Computed values

quartz (SiO2) [P3221, no. 154], silicon interstitial (Si_{i}), charge +1, spin 1/2, about C1 symmetry, nucleus: O with 2 Si at 1.61 to 1.63 Å, 1.61 Å from the atom with the most spin by HSE06 hybrid DFT (remark: the state is in doubt) → ¹⁷O A-tensor eigenvalue of smallest magnitude 5.84 MHz, ¹⁷O A-tensor eigenvalue of intermediate magnitude 7.24 MHz, ¹⁷O A-tensor eigenvalue of largest magnitude -29.3 MHz, core spin-polarisation contribution to A_iso(¹⁷O) 9.39 MHz
a free-standing (100) film of 6 cation layers cut from non-polar orthorhombic (Pbcn) HfO2, indexed on a 4.9 × 5.7 × 5.2 Å cell, with 1 × (O replaced by NH) on each face per 30 Å² cell by PBEsol on r²SCAN+rVV10 geometries (remark: not checked against measurements; sensitive to the arrangement of H) → size of the vacuum-level shift from one face to the other 0.00 eV
pseudomorphic V on W(100) by RPBE (remark: the same calculation in r2SCAN+rVV10 missed its lab check on wetting) → film growth energy per atom for ML 1 with unstrained bulk metal as the reference (negative sign = wetting) -0.87 eV, energy cost per atom of growing monolayer 2 from strain-free bulk metal -0.06 eV, energy cost per atom of growing monolayer 3 from strain-free bulk metal -0.11 eV, change in surface energy on adding the first monolayer, relative to the bulk metal -1.37 J/m², Eb(1 ML) = (E_slab + N E_atom − EML/slab)/N 5.70 eV, energy per film atom to move the first monolayer from on top of the substrate to just below its top layer 0.68 eV
a-InGaZnO4 at a low density of 4.75 g/cm³, In atom (bonded to 5 O at 2.09 to 2.29 Å), defect-free, quenched sample 8 by HSE06 on r²SCAN geometries (remark: such values missed their lab check, which had only other elements; a learned potential made the glass) → nuclear quadrupole interaction constant C_Q(¹¹⁵In) 291 MHz
Ti + Hf system (two neutral atoms in free space), lowest electronic state found by scalar-relativistic r²SCAN → energy difference ΔE between the second-lowest and lowest electronic configurations found at a separation of 1.5 Å 0.45 eV, energy difference ΔE between the second-lowest and lowest electronic configurations found at a separation of 1.6 Å 0.28 eV
Mo (110), bare, MoO2Cl2 adsorbed on a full inhibitor layer of pyrrole (bound by pyrrole → C4H4N* + ½ H2; 4.6 per nm²), less one molecule per cell,, 1.54 nm² cell, gas at 10 Pa by transition-state theory on optB88-vdW//r²SCAN+rVV10 (remark: not checked against measurements; the inhibitors move aside, over an unknown barrier; with estimated vibrations) → log10(equilibrium coverage) of the molecularly adsorbed species at 400 °C, as a fraction of sites and with reactions neglected 0.0
Si, ruthenium on a lattice site (RuSi), in its lowest form at each charge by DD-r²SCAN → relaxation volume of the defect with charge 0 -2.8 Å³, slope of the defect formation energy versus biaxial strain in the (001) plane (tensile positive) for charge state 0 22 meV/%, formation energy change per unit tensile strain under [110] uniaxial stress, defect charge 0 10 meV/%
amorphous HfO2 with one added Rh atom, charge +1, mean over cells by r²SCAN+rVV10 on r²SCAN geometries (remark: not checked against measurements; a learned potential made the glass; an electronic state is unsure; a lower path may be missing) → effective migration barrier over 10 Å, measured from the lowest site 3.32 eV